At the r2SCAN on HSE06 geometries level, a substitutional W impurity at the Ga site in GaAs (gallium arsenide) (charge +1, spin 1, about Td symmetry, nucleus: As with 4 Ga at 2.45 to 2.46 Å, 4.72 Å from the atom with the most spin, mean of 12 alike) (remark: the isotropic part lacks core polarization; in a test radical the isotropic part was over 25% off the all-electron value) shows an isotropic ⁷⁵As hyperfine coupling a of 2.48 MHz and an axial ⁷⁵As hyperfine coupling b (A∥ = a + 2b) of 0.44 MHz.

According to HSE06, a defect pair of a substitutional As impurity at the N site and a substitutional Fe impurity at the Ga site in GaN (gallium nitride) (charge +1, spin 2, about C3v symmetry, nucleus: As with 1 Fe at 2.30 Å and 3 Ga at 2.32 Å, part of the defect, 2.3 Å from the atom with the most spin) (remark: may be spin-contaminated; the isotropic part lacks core polarization; in a test radical the isotropic part was over 25% off the all-electron value) has an isotropic ⁷⁵As hyperfine coupling a of 21.3 MHz and an axial ⁷⁵As hyperfine coupling b (A∥ = a + 2b) of -27.2 MHz.